Simulation summary

formula  space group  theory  result
Rb3Li3Sb2  R-3m  r2SCAN+rVV10  ΔE_f -0.6 eV per atom
CaV2O6  Pmn21  r2SCAN shifted to the HSE06 gap  direct absorption onset at α = 1 μm⁻¹ 4.43 eV; calculated absorption onset relative to the band gap 0.47 eV; direct absorption onset at α = 10 μm⁻¹ 4.65 eV; absorption coefficient at 589 nm from direct transitions 0.00 per μm; photovoltaic efficiency limit of a 0.5 μm film from direct optical transitions 0.0 %